LuPd3Au [P-1] by hybrid DFT (HSE06) -> near-Fermi-level density of states (DOS, window half-width ≈ 0.4 eV) 0.380 states/eV per atom
monoclinic ordered Al₀.₅In₁.₅Ga₂N₃Sb [Pm] by DFT (PBEsol) -> near-Fermi-level density of states (DOS, window half-width ≈ 0.4 eV) 0.181 states/eV per atom
Pd3Cd7 [Im-3m] by DFT (r2SCAN) (remark: doubtful) -> near-Fermi-level density of states (DOS, window half-width ≈ 0.4 eV) 0.392 states/eV per atom
rhombohedral Y₇LuC₃N [R3m] by r²SCAN+SOC -> near-Fermi-level density of states (DOS, window half-width ≈ 0.4 eV) 0.668 states/eV per atom
trigonal SnP₄S₇ [P-3m1] by r²SCAN+rVV10 -> near-Fermi-level density of states (DOS, window half-width ≈ 0.4 eV) 0.244 states/eV per atom
trigonal W₂Mo₂CrN₅ (tungsten molybdenum chromium nitride) [P3m1], under 15 GPa by DFT (PBEsol) -> near-Fermi-level density of states (DOS, window half-width ≈ 0.4 eV) 0.589 states/eV per atom
rhombohedral Mg₂LaNi₉ intermetallic [R-3m] by PBEsol+U+SOC -> near-Fermi-level density of states (DOS, window half-width ≈ 0.4 eV) 1.099 states/eV per atom, largest magnitude of the atomic orbital moment μ_L 0.017 μB
orthorhombic CaY₂Au₂AgIn₃ [Amm2] by HISS -> near-Fermi-level density of states (DOS, window half-width ≈ 0.4 eV) 0.368 states/eV per atom